Simulation summary

With transition-state theory on r²SCAN+rVV10, we obtain for H2 adsorbed on a full inhibitor layer of trimethoxy(phenyl)silane (bound by SiPh(OMe)3 → SiC9H13O3* + ½ H2; 1.3 per nm²) on pristine W(110) (1.48 nm² cell) (remark: this method missed its lab check on layers' densities and losses; some of the layer's molecules broke further as it was packed) an Arrhenius parameter Ea of molecular desorption at 250 °C of 0.01 eV, a log10(ν_des / s⁻¹) for desorption of the intact molecule at 250 °C of 13.0, a common logarithm of k_des in s⁻¹ for the molecularly adsorbed species leaving intact at 150 °C of 12.9, a common logarithm of k_des in s⁻¹ for the molecularly adsorbed species leaving intact at 250 °C of 12.9, a common logarithm of k_des in s⁻¹ for the molecularly adsorbed species leaving intact at 350 °C of 12.9 and a common logarithm of k_des in s⁻¹ for the molecularly adsorbed species leaving intact at 450 °C of 12.9.

Calculations on MoOCl4 adsorbed on Si(100)-(2×1), with one NH2 and one H on each dimer, and every NH2 on the same side of the row (1.18 nm² cell) with transition-state theory on optB88-vdW//r²SCAN+rVV10 (remark: not checked against measurements; an electron probably moves on adsorption) yield an Arrhenius parameter Ea of molecular desorption at 250 °C of 1.40 eV, a common logarithm of k_des in s⁻¹ for the molecularly adsorbed species leaving intact at 150 °C of 0.5, a common logarithm of k_des in s⁻¹ for the molecularly adsorbed species leaving intact at 250 °C of 3.7, a common logarithm of k_des in s⁻¹ for the molecularly adsorbed species leaving intact at 350 °C of 5.9 and a common logarithm of k_des in s⁻¹ for the molecularly adsorbed species leaving intact at 450 °C of 7.4.

With transition-state theory on ωB97M-V//r²SCAN+rVV10, we obtain for MoCl5 adsorbed on hydroxylated monoclinic HfO2(-111), with 2.3 terminal OH and 2.3 bridging OH per nm² (1.31 nm² cell) (remark: not checked against measurements; includes a rearrangement of the surface) an Arrhenius parameter Ea of molecular desorption at 250 °C of 3.29 eV, a common logarithm of k_des in s⁻¹ for the molecularly adsorbed species leaving intact at 150 °C of -21.8, a common logarithm of k_des in s⁻¹ for the molecularly adsorbed species leaving intact at 250 °C of -14.3, a common logarithm of k_des in s⁻¹ for the molecularly adsorbed species leaving intact at 350 °C of -9.2 and a common logarithm of k_des in s⁻¹ for the molecularly adsorbed species leaving intact at 450 °C of -5.5.

Calculations on bis(acetylacetonato)dioxomolybdenum adsorbed on a full inhibitor layer of (dimethylamino)trimethylsilane (bound by SiMe3(NMe2) + H* → SiC3H9* + C2H7N; 2.7 per nm²) on OH-terminated amorphous Al₂O₃ (7.2 OH nm⁻²) (1.11 nm² cell) with transition-state theory on optB88-vdW//r²SCAN+rVV10 (remark: not checked against measurements; one patch of a glass that a learned potential made; the slab has a lower form; with estimated vibrations) yield an Arrhenius parameter Ea of molecular desorption at 250 °C of 1.06 eV, a common logarithm of k_des in s⁻¹ for the molecularly adsorbed species leaving intact at 150 °C of 5.9, a common logarithm of k_des in s⁻¹ for the molecularly adsorbed species leaving intact at 250 °C of 8.4 and a common logarithm of k_des in s⁻¹ for the molecularly adsorbed species leaving intact at 350 °C of 10.0.

Calculations on tricarbonyl(trimethylenemethane)ruthenium adsorbed on a full inhibitor layer of butylphosphonic acid (bound by BuPO3H2 + OH* → PC4H10O3* + H2O; 3.4 per nm²), less one molecule per cell, on amorphous MoO₃ with 4.1 × 10¹⁴ OH/cm² (model of Mo native oxide) (1.46 nm² cell) with transition-state theory on r²SCAN+rVV10 (remark: not checked against measurements; a structure isn't fully relaxed; one patch of a glass that a learned potential made; the reference layer relaxed to a lower form; with estimated vibrations) yield an Arrhenius parameter Ea of molecular desorption at 250 °C of 0.50 eV, a log10(ν_des / s⁻¹) for desorption of the intact molecule at 250 °C of 17.6, a common logarithm of k_des in s⁻¹ for the molecularly adsorbed species leaving intact at 150 °C of 11.6 and a common logarithm of k_des in s⁻¹ for the molecularly adsorbed species leaving intact at 250 °C of 12.7.

With transition-state theory on optB88-vdW//r²SCAN+rVV10, we obtain for bis(ethylcyclopentadienyl)ruthenium adsorbed on a full inhibitor layer of (dimethylamino)trimethylsilane (bound by SiMe3(NMe2) → SiC3H9* + C2H6N*; 1.1 per nm²) on Ru(0001), with a quarter layer of O in hcp hollows (2×2) (1.76 nm² cell) (remark: not checked against measurements; with estimated vibrations) an Arrhenius parameter Ea of molecular desorption at 250 °C of 1.06 eV, a common logarithm of k_des in s⁻¹ for the molecularly adsorbed species leaving intact at 150 °C of 5.6, a common logarithm of k_des in s⁻¹ for the molecularly adsorbed species leaving intact at 250 °C of 8.1 and a common logarithm of k_des in s⁻¹ for the molecularly adsorbed species leaving intact at 350 °C of 9.7.

With transition-state theory on HSE06-D3(BJ)//r²SCAN+rVV10, we obtain for RuO4 adsorbed on OH-terminated amorphous InGaZnO₄ (6.9 OH nm⁻²) (1.16 nm² cell) (remark: not checked against measurements; one patch of a glass that a learned potential made; the slab has a lower form) an Arrhenius parameter Ea of molecular desorption at 250 °C of 0.73 eV, a common logarithm of k_des in s⁻¹ for the molecularly adsorbed species leaving intact at 150 °C of 8.3, a common logarithm of k_des in s⁻¹ for the molecularly adsorbed species leaving intact at 250 °C of 9.9, a common logarithm of k_des in s⁻¹ for the molecularly adsorbed species leaving intact at 350 °C of 11.0 and a common logarithm of k_des in s⁻¹ for the molecularly adsorbed species leaving intact at 450 °C of 11.8.

Calculations on bis(ethylcyclopentadienyl)ruthenium adsorbed on a full inhibitor layer of 1,2,4-triazole (bound by triazole → C2H2N3* + ½ H2; 5.4 per nm²), less one molecule per cell, on pristine Cu(111) (1.48 nm² cell) with transition-state theory on optB88-vdW//r²SCAN+rVV10 (remark: not checked against measurements; with estimated vibrations) yield an Arrhenius parameter Ea of molecular desorption at 250 °C of 0.83 eV, a common logarithm of k_des in s⁻¹ for the molecularly adsorbed species leaving intact at 150 °C of 8.3, a common logarithm of k_des in s⁻¹ for the molecularly adsorbed species leaving intact at 250 °C of 10.2 and a common logarithm of k_des in s⁻¹ for the molecularly adsorbed species leaving intact at 350 °C of 11.5.

With transition-state theory on r²SCAN+rVV10, we obtain for tricarbonyl(trimethylenemethane)ruthenium adsorbed on a full inhibitor layer of 3-hexyne (bound by hexyne + H* → C6H11*; 2.8 per nm²), less one molecule per cell, on wz-CoO(0001) with 5.7 bridging OH nm⁻², as a model of the native oxide on cobalt (1.40 nm² cell) (remark: not checked against measurements; with estimated vibrations) an Arrhenius parameter Ea of molecular desorption at 250 °C of 0.59 eV, a log10(ν_des / s⁻¹) for desorption of the intact molecule at 250 °C of 17.6, a common logarithm of k_des in s⁻¹ for the molecularly adsorbed species leaving intact at 150 °C of 10.5, a common logarithm of k_des in s⁻¹ for the molecularly adsorbed species leaving intact at 250 °C of 11.9 and a common logarithm of k_des in s⁻¹ for the molecularly adsorbed species leaving intact at 350 °C of 12.8.

Calculations on MoCl5 adsorbed on a full inhibitor layer of phenylphosphonic acid (bound by PhPO3H2 → PC6H6O3* + ½ H2; 2.0 per nm²) on pristine Mo(110) (1.54 nm² cell) with transition-state theory on optB88-vdW//r²SCAN+rVV10 (remark: not checked against measurements; each molecule is taken to wait as the bound ion; the adsorbed precursor is ionized, so this holds only at about one per cell; with estimated vibrations) yield an Arrhenius parameter Ea of molecular desorption at 400 °C of 2.42 eV, a common logarithm of k_des in s⁻¹ for the molecularly adsorbed species leaving intact at 250 °C of -6.5, a common logarithm of k_des in s⁻¹ for the molecularly adsorbed species leaving intact at 400 °C of -1.3 and a common logarithm of k_des in s⁻¹ for the molecularly adsorbed species leaving intact at 550 °C of 2.0.

With transition-state theory on HSE06-D3(BJ)//r²SCAN+rVV10, we obtain for H2 adsorbed on Cu2O(100) with 5.6 bridging OH per nm² (a model of copper's native oxide), carrying the product of O-H* + Ru(EtCp)(NC4H4) → O-Ru(EtCp)* + pyrrole (1.43 nm² cell) (remark: not checked against measurements; the precursor's own reaction is doubtful) an Arrhenius parameter Ea of molecular desorption at 250 °C of 0.05 eV, a common logarithm of k_des in s⁻¹ for the molecularly adsorbed species leaving intact at 150 °C of 12.6, a common logarithm of k_des in s⁻¹ for the molecularly adsorbed species leaving intact at 250 °C of 12.7, a common logarithm of k_des in s⁻¹ for the molecularly adsorbed species leaving intact at 350 °C of 12.8 and a common logarithm of k_des in s⁻¹ for the molecularly adsorbed species leaving intact at 450 °C of 12.8.

Calculations on tetrakis(dimethylamido)hafnium adsorbed on a full inhibitor layer of 3-hexyne (bound by hexyne → C6H9* + ½ H2; 3.2 per nm²) on bare cubic TaN(100), distorted (1.54 nm² cell) with transition-state theory on r²SCAN+rVV10 (remark: not checked against measurements; its electronic state is in doubt; the ideal slab's distortion is peculiar to this cell; with estimated vibrations) yield an Arrhenius parameter Ea of molecular desorption at 250 °C of 0.69 eV, a log10(ν_des / s⁻¹) for desorption of the intact molecule at 250 °C of 19.1, a common logarithm of k_des in s⁻¹ for the molecularly adsorbed species leaving intact at 150 °C of 10.8 and a common logarithm of k_des in s⁻¹ for the molecularly adsorbed species leaving intact at 250 °C of 12.4.

Calculations on dicarbonyl(cyclopentadienyl)cobalt adsorbed on a full inhibitor layer of aniline (bound by aniline → C6H6N* + ½ H2; 2.0 per nm²) on pristine Co(0001) (1.47 nm² cell) with transition-state theory on rev-vdW-DF2//r²SCAN+rVV10 (remark: not checked against measurements; the inhibitors move aside, over an unknown barrier; with estimated vibrations) yield an Arrhenius parameter Ea of molecular desorption at 250 °C of 0.60 eV, a common logarithm of k_des in s⁻¹ for the molecularly adsorbed species leaving intact at 150 °C of 10.1, a common logarithm of k_des in s⁻¹ for the molecularly adsorbed species leaving intact at 250 °C of 11.4 and a common logarithm of k_des in s⁻¹ for the molecularly adsorbed species leaving intact at 350 °C of 12.4.

With transition-state theory on optB88-vdW//r²SCAN+rVV10, we obtain for HfCl4 adsorbed on a full inhibitor layer of octylphosphonic acid (bound by OctPO3H2 + OH* → PC8H18O3* + H2O; 4.1 per nm²), less one molecule per cell, on amorphous SiO2 with 4.1 OH per nm² (1.45 nm² cell) (remark: not checked against measurements; it binds more strongly between the inhibitors; one patch of a glass that a learned potential made; rates may be too high at low temperature; the reference layer relaxed to a lower form; the slab has a lower form; with estimated vibrations) an Arrhenius parameter Ea of molecular desorption at 250 °C of 0.65 eV, a common logarithm of k_des in s⁻¹ for the molecularly adsorbed species leaving intact at 150 °C of 8.7, a common logarithm of k_des in s⁻¹ for the molecularly adsorbed species leaving intact at 250 °C of 10.2 and a common logarithm of k_des in s⁻¹ for the molecularly adsorbed species leaving intact at 350 °C of 11.2.

Calculations on tetrakis(dimethylamido)hafnium adsorbed on a full inhibitor layer of pyridine (bound by pyridine → pyridine*; 1.9 per nm²) on native-oxide model for ruthenium consisting of a disordered RuO₂ layer on Ru(0001) with 3.8 OH per square nanometre (1.57 nm² cell) with transition-state theory on r²SCAN+rVV10 (remark: not checked against measurements; one patch of a glass that a learned potential made; the reference layer relaxed to a lower form; with estimated vibrations) yield an Arrhenius parameter Ea of molecular desorption at 250 °C of 1.51 eV, a log10(ν_des / s⁻¹) for desorption of the intact molecule at 250 °C of 22.2, a common logarithm of k_des in s⁻¹ for the molecularly adsorbed species leaving intact at 150 °C of 4.2, a common logarithm of k_des in s⁻¹ for the molecularly adsorbed species leaving intact at 250 °C of 7.6 and a common logarithm of k_des in s⁻¹ for the molecularly adsorbed species leaving intact at 350 °C of 10.0.

Calculations on tricarbonyl(trimethylenemethane)ruthenium adsorbed on a full inhibitor layer of iodoethane (bound by EtI → C2H5* + I*; 1.7 per nm²), less one molecule per cell, on bare TiN(100) surface (1.78 nm² cell) with transition-state theory on r²SCAN+rVV10 (remark: not checked against measurements; a better pose may have been missed; its electronic state is in doubt; with estimated vibrations) yield an Arrhenius parameter Ea of molecular desorption at 250 °C of 1.17 eV, a log10(ν_des / s⁻¹) for desorption of the intact molecule at 250 °C of 19.3, a common logarithm of k_des in s⁻¹ for the molecularly adsorbed species leaving intact at 150 °C of 5.4, a common logarithm of k_des in s⁻¹ for the molecularly adsorbed species leaving intact at 250 °C of 8.1 and a common logarithm of k_des in s⁻¹ for the molecularly adsorbed species leaving intact at 350 °C of 9.9.

Calculations on H2 adsorbed on amorphous Ta₂O₅ (4.7 OH/nm²) after O-H* + RuCp2 → O-Ru(C₅H₅)* + CpH (1.27 nm² cell) with transition-state theory on rev-vdW-DF2//r²SCAN+rVV10 (remark: not checked against measurements; a bond of the adsorbed molecule is much longer than in the gas; one patch of a glass that a learned potential made; the reference surface relaxed to a lower form; the slab has a lower form) yield an Arrhenius parameter Ea of molecular desorption at 250 °C of 0.28 eV, a common logarithm of k_des in s⁻¹ for the molecularly adsorbed species leaving intact at 150 °C of 12.1 and a common logarithm of k_des in s⁻¹ for the molecularly adsorbed species leaving intact at 250 °C of 12.8.

Calculations on bis(ethylbenzene)molybdenum adsorbed on amorphous WO₃ surface bearing 4.1 OH groups per square nanometer, a model of the native oxide on W metal (1.46 nm² cell) with transition-state theory on rev-vdW-DF2//r²SCAN+rVV10 (remark: not checked against measurements; an electron probably moves on adsorption; one patch of a glass that a learned potential made; the adsorbed molecule is an ion) yield an Arrhenius parameter Ea of molecular desorption at 250 °C of 1.32 eV, a common logarithm of k_des in s⁻¹ for the molecularly adsorbed species leaving intact at 150 °C of 2.6, a common logarithm of k_des in s⁻¹ for the molecularly adsorbed species leaving intact at 250 °C of 5.6, a common logarithm of k_des in s⁻¹ for the molecularly adsorbed species leaving intact at 350 °C of 7.6 and a common logarithm of k_des in s⁻¹ for the molecularly adsorbed species leaving intact at 450 °C of 9.1.

Calculations on HfCl4 adsorbed on a full inhibitor layer of (3-aminopropyl)triethoxysilane (bound by APTES → SiC9H22NO3* + H*; 1.7 per nm²) on amorphous Si3N4 with 4.3 NH2 and 4.3 NH per nm² (1.16 nm² cell) with transition-state theory on HSE06-D3(BJ)//r²SCAN+rVV10 (remark: not checked against measurements; one patch of a glass that a learned potential made; the reference layer relaxed to a lower form; the slab has a lower form; with estimated vibrations) yield an Arrhenius parameter Ea of molecular desorption at 250 °C of 2.12 eV, a common logarithm of k_des in s⁻¹ for the molecularly adsorbed species leaving intact at 150 °C of -8.1, a common logarithm of k_des in s⁻¹ for the molecularly adsorbed species leaving intact at 250 °C of -3.3 and a common logarithm of k_des in s⁻¹ for the molecularly adsorbed species leaving intact at 350 °C of 0.0.

With transition-state theory on r²SCAN+rVV10, we obtain for tetrakis(dimethylamido)hafnium adsorbed on GaN(0001), with OH on three in four of the top Ga atoms and H2O on the rest (1.05 nm² cell) (remark: not checked against measurements; a lower, reacted state exists; the polar slab has an unscreened field; the slab has a lower form) an Arrhenius parameter Ea of molecular desorption at 250 °C of 1.02 eV, a log10(ν_des / s⁻¹) for desorption of the intact molecule at 250 °C of 22.8, a common logarithm of k_des in s⁻¹ for the molecularly adsorbed species leaving intact at 150 °C of 10.6 and a common logarithm of k_des in s⁻¹ for the molecularly adsorbed species leaving intact at 250 °C of 13.0.

Calculations on tetrakis(dimethylamido)hafnium adsorbed on a full inhibitor layer of aniline (bound by aniline → aniline*; 1.3 per nm²) on pristine Ir(111) (1.59 nm² cell) with transition-state theory on r²SCAN+rVV10 (remark: not checked against measurements; with estimated vibrations) yield an Arrhenius parameter Ea of molecular desorption at 250 °C of 1.24 eV, a log10(ν_des / s⁻¹) for desorption of the intact molecule at 250 °C of 19.1, a common logarithm of k_des in s⁻¹ for the molecularly adsorbed species leaving intact at 150 °C of 4.3, a common logarithm of k_des in s⁻¹ for the molecularly adsorbed species leaving intact at 250 °C of 7.1 and a common logarithm of k_des in s⁻¹ for the molecularly adsorbed species leaving intact at 350 °C of 9.0.

Calculations on H2 adsorbed on amorphous TiO₂ at 4.1 OH·nm⁻² bearing the O-Ru(C₆H₆)(chd·H)* species left when Ru(C₆H₆)(chd) reacts with O-H* and the H goes onto the chd ring (1.46 nm² cell) with transition-state theory on r²SCAN+rVV10 (remark: not checked against measurements; one patch of a glass that a learned potential made) yield an Arrhenius parameter Ea of molecular desorption at 250 °C of 0.01 eV, a log10(ν_des / s⁻¹) for desorption of the intact molecule at 250 °C of 12.9, a common logarithm of k_des in s⁻¹ for the molecularly adsorbed species leaving intact at 150 °C of 12.9, a common logarithm of k_des in s⁻¹ for the molecularly adsorbed species leaving intact at 250 °C of 12.9, a common logarithm of k_des in s⁻¹ for the molecularly adsorbed species leaving intact at 350 °C of 12.9 and a common logarithm of k_des in s⁻¹ for the molecularly adsorbed species leaving intact at 450 °C of 12.9.

Calculations on (cyclopentadienyl)tris(dimethylamido)hafnium adsorbed on NiSi(010) without adsorbates, in the Pnma convention that takes b as the shortest axis (1.13 nm² cell) with transition-state theory on rev-vdW-DF2//r²SCAN+rVV10 (remark: not checked against measurements; the slab has a lower form) yield an Arrhenius parameter Ea of molecular desorption at 250 °C of 1.72 eV, a common logarithm of k_des in s⁻¹ for the molecularly adsorbed species leaving intact at 150 °C of 1.6, a common logarithm of k_des in s⁻¹ for the molecularly adsorbed species leaving intact at 250 °C of 5.5, a common logarithm of k_des in s⁻¹ for the molecularly adsorbed species leaving intact at 350 °C of 8.1 and a common logarithm of k_des in s⁻¹ for the molecularly adsorbed species leaving intact at 450 °C of 10.0.